Task: estimate the r2SCAN meta-GGA result for cobalt at a coherent Σ3 (111)[11̄0] twin boundary in face-centered cubic copper (on Cu sites, solute coverage 1.51 atoms/nm²) (remark: the solute's site lies off the boundary plane).
Answer: shortest Co-Cu distance 2.53 Å, Bader charge of the Co solute 0.19 e, expansion normal to the boundary, relative to the clean one 0.00 Å and magnetic moment of the Co solute 1.84 μB